{"formula": "HfGe", "sg": "Fm-3m", "case": "(001) facet, 5.4 Å film", "xc": "PBEsol", "surface energy σ [J/m²]": 1.11}
{"formula": "MnCr2SnO6", "sg": "R3", "case": "nickel at the chromium position (site 2 of 2), 1 in 8", "xc": "SOGGA", "net spin magnetic moment per cell [Bohr magnetons]": 4, "largest on-site spin moment [Bohr magnetons]": 4.308}
{"formula": "Pt7Pd", "sg": "Fm-3m", "xc": "PBEsol+DMFT", "maximum PM-phase persistent d-shell moment [Bohr magnetons]": 0.101, "largest instantaneous d-shell magnetic moment [Bohr magnetons]": 0.761}
{"formula": "Ti2MoGe2Si4", "sg": "C222", "xc": "mBEEF", "calculated bandgap energy [eV]": 0.00}
{"formula": "LiCd2GaS4", "sg": "I-42m", "case": "neutral lithium vacancy, 32-atom cell, from the pure elements", "xc": "GAM", "E_f [eV]": 3.42}
{"formula": "BaCaGeS4", "sg": "P21/m", "case": "bromine at the sulfur position (site 1 of 3), 1 in 16", "xc": "LDA", "remark": "doubtful: it includes the strain energy of another functional's geometry", "ΔE_sub [eV]": 0.51}
{"formula": "TlCdFBr2", "sg": "P21/m", "case": "sheet, 2 layers", "xc": "r2SCAN-L", "ionisation energy [eV]": 6.59}
{"formula": "CaRuO3", "sg": "R-3c", "case": "(11-20) surface, 8.2 Å film", "xc": "PBEsol", "electronic density of states near the Fermi level (within about 0.2 eV) [states/eV per atom]": 0.617, "spin polarization P close to the Fermi level [%]": -7.29, "largest on-site spin moment [Bohr magnetons]": 0.749}
{"formula": "PtCu3Al3", "sg": "R3m", "case": "neutral aluminum vacancy (next to 6 Al and 6 Cu), 28-atom cell, from the pure elements", "xc": "PBEsol", "E_f [eV]": 1.51}
{"formula": "Au2Ag3", "case": "(0001) film, about 12 Å thick ({111} on the underlying cubic axes)", "xc": "TASK", "vacuum work function [eV]": 4.16}
{"formula": "CaMg2Au2", "sg": "P2/m", "case": "silver at the gold position, 1 in 12", "xc": "r²SCAN", "lattice parameter a [Å]": 4.201, "b [Å]": 6.319, "cell parameter along the c axis [Å]": 4.211, "average nearest-neighbor distance at the 5-coordinate dopant site [Å]": 2.788, "ΔV_atom/V_atom [%]": 0.344}
{"formula": "Pd5Pt3Si", "sg": "Imm2", "xc": "PET-MAD-S 1.6 (machine-learned potential)", "volume [Å³ per atom]": 14.7}
{"formula": "Mg3Pd", "sg": "P63/mmc", "xc": "LDA", "calculated bandgap energy [eV]": 0.00}
{"formula": "AsO2", "sg": "Pnma", "case": "two-dimensional crystal, 1 layer", "xc": "rev-vdW-DF2", "cleavage energy Ecl [J/m²]": 0.85}
{"formula": "MgYAu2", "sg": "P4/mmm", "xc": "MACE-MPA-0 (machine-learned potential)", "elastic stiffness c44 [GPa]": 32.10, "Poisson's ratio (Hill)": 0.303, "longitudinal sound velocity vl (polycrystalline) [km/s]": 3.164, "transverse sound velocity vt of the polycrystalline aggregate [km/s]": 1.683, "elastic Debye temperature θD [K]": 203.5}
{"formula": "Mg4CuO5", "sg": "I4/mmm", "xc": "HSEsol", "magnetization M [Bohr magnetons per atom]": 0.10}
{"formula": "RuPt", "sg": "P-6m2", "case": "(11-20) facet, 5.5 Å film", "xc": "WC", "calculated bandgap energy [eV]": 0.00}
{"formula": "Bi2Pd", "sg": "Pa-3", "case": "neutral palladium antisite on the bismuth site, 24-atom cell", "xc": "MVS", "electronic density of states near the Fermi level (within about 0.4 eV) [states/eV per atom]": 0.464}
{"formula": "HfTiAg2", "sg": "P4mm", "xc": "r2SCAN+SOC", "remark": "doubtful: it includes the strain energy of another functional's geometry", "enthalpy of formation [eV atom⁻¹]": -0.07}
{"formula": "Zr3Pd4", "sg": "R-3", "case": "indium at the palladium position (site 2 of 3), 1 in 16", "xc": "r²SCAN", "electronic density of states near the Fermi level (within about 0.4 eV) [states/eV per atom]": 0.752}
{"formula": "delta-MoN", "sg": "P63mc", "case": "rhenium at the molybdenum position (site 1 of 2), 1 in 16", "xc": "rev-vdW-DF2", "electronic density of states near the Fermi level (within about 0.4 eV) [states/eV per atom]": 0.374}
{"formula": "Al5InGa6O18", "sg": "P1", "xc": "r²SCAN", "enthalpy of formation [eV atom⁻¹]": -2.48}
{"formula": "Ga6N3PAs2", "sg": "P31m", "xc": "MS-B86bl", "electronic density of states near the Fermi level (within about 0.4 eV) [states/eV per atom]": 0.099}
{"formula": "Ba2Pt3CuGe4", "sg": "C222", "case": "Ni substituting for Pt (4-fold site), 1 in 9", "xc": "PBEsol", "ΔE_sub [eV]": 0.83}
{"formula": "Ru4CoNi3Al8", "sg": "I4/mmm", "xc": "r2SCAN-L", "electronic density of states near the Fermi level (within about 0.4 eV) [states/eV per atom]": 0.246}
{"formula": "Nb3B2", "sg": "P4/mbm", "case": "molybdenum at the niobium position (6-fold site), 1 in 18", "xc": "LDA", "electronic density of states near the Fermi level (within about 0.4 eV) [states/eV per atom]": 0.310}
{"formula": "NbVC", "sg": "P3m1", "case": "neutral carbon vacancy (next to 6 V), 36-atom cell", "xc": "r²SCAN", "average outward relaxation of the first-neighbor shell around the defect [Å]": 0.055, "greatest distance moved by any host atom [Å]": 0.064}
{"formula": "ordered PbS0.2Te0.8", "sg": "C2/m", "case": "(100) facet, 12.9 Å film", "xc": "LDA", "calculated bandgap energy [eV]": 0.95}
{"formula": "MoCo2Al", "sg": "Fm-3m", "case": "neutral Al-on-Co antisite, 32-atom cell, from the pure elements", "xc": "PET-OMat-S (machine-learned potential)", "E_f [eV]": 0.71}
{"formula": "VRuFePt", "sg": "Pmmm", "case": "neutral V-on-Fe antisite, 32-atom cell, from the pure elements", "xc": "r2SCAN+rVV10", "remark": "doubtful: it includes the strain energy of another functional's geometry", "E_f [eV]": -0.64}
{"formula": "URh2B2C", "sg": "Fmmm", "xc": "PBEsol", "lattice parameter a [Å]": 5.267, "b [Å]": 5.268, "cell parameter along the c axis [Å]": 10.26, "density [g/cm³]": 11.14, "average nearest-neighbor distance [Å]": 1.906, "average distance from U to its 4 nearest neighbors [Å]": 2.634}
{"formula": "Rb2LiIrH6", "sg": "P-3m1", "xc": "PET-OMat-S+D3(BJ) (machine-learned potential)", "enthalpy of formation [eV atom⁻¹]": -0.46}